Q: What does PBE0-D3(BJ)//ωB97X-D3(BJ) give for the gas-phase dissociative ionization e⁻ + SnCl4(NHMe2) → SnCl3(NHMe2)⁺ + Cl + 2 e⁻ (remark: not checked against measurements)?
A: The thermodynamic energy threshold E_thr at 0 K is 10.02 eV.

Q: What does CCSD(T)//ωB97X-D3(BJ) give for the gas-phase electron-impact dissociative ionization e + ReI2 → ReI⁺ + I + 2e (remark: not checked against measurements)?
A: The thermodynamic energy threshold E_thr at 0 K is 10.80 eV.

Q: What does r2SCAN-D4//ωB97X-D3(BJ) give for the gas-phase dissociative ionization e⁻ + Sb(OMe) → Sb⁺ + OCH3 + 2 e⁻ (remark: not checked against measurements; an atom's spin-orbit lowering may be too small)?
A: The thermodynamic energy threshold E_thr at 0 K is 11.26 eV.

Q: What does PBE0-D3(BJ)//ωB97X-D3(BJ) give for the gas-phase dissociative electron attachment e⁻ + LaCl2(NEtMe) → LaCl(NEtMe)⁻ + Cl (remark: not checked against measurements)?
A: The thermodynamic energy threshold E_thr at 0 K is 4.56 eV.